Simulation summary

compound, space group, system, functional, separation of the Cr acceptor level E_A from the nearer of E_V and E_C [eV]
Sc₂MoO₆, P4₂/mnm, substitutional chromium on the scandium site (CrSc), "derived from HSE06, and from the study of a defect (r²SCAN, against HSE06's band edges)", 0.51
Ca3Ge7Si5O27, P1, Cr on Ge's site, "derived from HSE06, and from the study of a defect (r²SCAN, against HSE06's band edges)", 2.34